Within WC, SrCaCdS₃ [C2/c] is found to have a calculated energy band gap of 2.1 eV.

Within HISS, Zn₆In₂N [Fm3̄m] is found to have a calculated energy band gap of 0.0 eV.